Calculated properties

According to r2SCAN+rVV10, Tb7CoI12 in R-3 has a distance to the next valence band of 0.00 eV.
At the HSE level, rhombohedral ScPuO$_{4}$ in R$\bar{3}$m shows a computed least direct gap of 2.99 eV.